Relaxed structures from a DFT study of these cases:
- the etch step (*Si)(*SiF)2SiF + F(g) → Si-F-Si, with the radical bridging the two atoms whose bond has parted (F• breaking the Si-Si chain bond) on Si(110), with one F on each top Si atom
- the etch step F(g) → F (on its neighbour Si), with the surface's Si-Si parted (the first reaction of F• near the Si-Si chain bond of (*Si)(*SiF)2SiF) on Si(110), with one F on each top Si atom

They can include metastable forms and reference structures, such as a clean host or a free molecule. Learned potentials proposed many of the starting structures, and made any amorphous part.

A slab (F13H12Si60, net moment 1 μB), relaxed in r2SCAN+rVV10 with the first 24 atoms held:
85
Lattice="11.531 0 0 0 10.8715 0 0 0 25" pbc="T T F"
H 0 0.874 6
H 3.844 0.874 6
H 7.687 0.874 6
H 1.922 3.203 6
H 5.766 3.203 6
H 9.609 3.203 6
H 0 6.309 6
H 3.844 6.309 6
H 7.687 6.309 6
H 1.922 8.639 6
H 5.766 8.639 6
H 9.609 8.639 6
Si 0 0 7.214
Si 3.844 0 7.214
Si 7.687 0 7.214
Si 1.922 4.077 7.214
Si 5.766 4.077 7.214
Si 9.609 4.077 7.214
Si 0 5.436 7.214
Si 3.844 5.436 7.214
Si 7.687 5.436 7.214
Si 1.922 9.513 7.214
Si 5.766 9.513 7.214
Si 9.609 9.513 7.214
Si 3.84 1.36 9.127
Si 7.693 1.357 9.127
Si 11.527 1.362 9.123
Si 1.919 2.721 9.127
Si 5.768 2.713 9.12
Si 9.607 2.725 9.133
Si 3.846 6.801 9.12
Si 7.691 6.791 9.141
Si 11.527 6.79 9.132
Si 1.916 8.148 9.123
Si 5.77 8.15 9.12
Si 9.612 8.155 9.143
Si 11.529 0.002 11.036
Si 1.928 4.096 11.036
Si 5.766 4.08 11.028
Si 3.849 5.442 11.033
Si 1.909 9.505 11.04
Si 5.769 9.516 11.028
Si 3.835 10.85 11.029
Si 7.702 10.852 11.033
Si 9.603 4.09 11.052
Si 7.682 5.443 11.078
Si 11.526 5.444 11.062
Si 9.621 9.497 11.084
Si 7.704 1.33 12.946
Si 0.022 1.403 12.919
Si 1.956 2.735 12.943
Si 5.772 2.663 12.895
Si 3.836 6.809 12.944
Si 3.841 1.316 12.953
Si 9.6 2.73 12.964
Si 7.657 6.796 13.011
Si 11.508 6.781 13.003
Si 1.902 8.155 12.967
Si 5.755 8.176 12.95
Si 9.597 8.175 13.051
Si 0.059 0.078 14.839
Si 5.748 4.036 14.777
Si 7.698 0.01 14.9
Si 9.587 4.023 14.935
Si 1.961 4.076 14.88
Si 0.004 5.384 14.919
Si 3.873 5.45 14.858
Si 1.927 9.53 14.881
Si 5.796 9.514 14.886
Si 3.866 10.848 14.904
Si 9.675 9.628 14.953
Si 7.923 5.7 15.111
F 8.853 6.853 15.761
F 0.1 1.037 16.124
F 5.826 3.127 16.085
F 5.846 8.52 16.146
F 3.867 0.947 16.179
F 7.637 0.976 16.177
F 9.6 3.032 16.191
F 2.014 3.136 16.175
F 0.057 6.313 16.221
F 3.895 6.38 16.159
F 1.876 8.583 16.173
F 6.836 5.686 16.314
F 9.845 8.998 16.413

A slab (F13H12Si60), relaxed in r2SCAN+rVV10 with the first 24 atoms held:
85
Lattice="11.531 0 0 0 10.8715 0 0 0 25" pbc="T T F"
H 0 0.874 6
H 3.844 0.874 6
H 7.687 0.874 6
H 1.922 3.203 6
H 5.766 3.203 6
H 9.609 3.203 6
H 0 6.309 6
H 3.844 6.309 6
H 7.687 6.309 6
H 1.922 8.639 6
H 5.766 8.639 6
H 9.609 8.639 6
Si 0 0 7.214
Si 3.844 0 7.214
Si 7.687 0 7.214
Si 1.922 4.077 7.214
Si 5.766 4.077 7.214
Si 9.609 4.077 7.214
Si 0 5.436 7.214
Si 3.844 5.436 7.214
Si 7.687 5.436 7.214
Si 1.922 9.513 7.214
Si 5.766 9.513 7.214
Si 9.609 9.513 7.214
Si 0 1.366 9.117
Si 3.84 1.357 9.136
Si 7.684 1.36 9.126
Si 1.921 2.722 9.128
Si 5.761 2.718 9.132
Si 9.603 2.716 9.122
Si 0.001 6.791 9.129
Si 3.849 6.796 9.122
Si 7.691 6.794 9.132
Si 1.921 8.146 9.117
Si 5.768 8.153 9.126
Si 9.612 8.155 9.136
Si 1.927 4.084 11.047
Si 5.763 4.085 11.048
Si 9.609 4.078 11.039
Si 3.843 5.434 11.039
Si 7.689 5.426 11.048
Si 11.525 5.428 11.047
Si 1.917 9.517 11.018
Si 5.763 9.523 11.031
Si 0.004 10.867 11.018
Si 7.689 10.861 11.031
Si 9.614 9.52 11.055
Si 3.838 10.863 11.055
Si 0.037 1.355 12.926
Si 5.799 2.691 12.94
Si 9.632 2.697 12.93
Si 3.819 6.815 12.93
Si 7.652 6.82 12.94
Si 1.883 8.156 12.925
Si 3.858 1.32 13.005
Si 7.715 1.324 12.962
Si 1.956 2.729 12.965
Si 11.496 6.782 12.966
Si 5.736 8.188 12.962
Si 9.594 8.191 13.003
Si 0.028 0.031 14.859
Si 7.678 0.003 14.911
Si 5.399 3.882 14.887
Si 9.696 4.011 14.86
Si 1.914 4.088 14.891
Si 0.006 5.424 14.892
Si 3.756 5.501 14.86
Si 8.051 5.628 14.888
Si 1.892 9.479 14.858
Si 5.774 9.508 14.911
Si 9.637 9.583 14.929
Si 3.814 10.797 14.931
F 6.725 4.75 15.687
F 0.066 1.01 16.132
F 5.241 2.864 16.091
F 8.202 6.643 16.095
F 1.852 8.499 16.13
F 7.619 1.011 16.161
F 1.974 3.148 16.189
F 9.587 3.095 16.17
F 3.865 6.417 16.171
F 11.477 6.362 16.19
F 5.834 8.499 16.161
F 3.709 0.775 16.285
F 9.742 8.73 16.281
